First-principles data

lanthanum dititanate (La2Ti2O7) in Cmc21, applied [001]–[100] shear of +1.5% / PBE / mean distance to the closest neighbouring atom: 1.980 Å / shortest O nearest-neighbour distance: 1.777 Å / distance from oxygen to the furthest atom in its first coordination sphere: 2.008 Å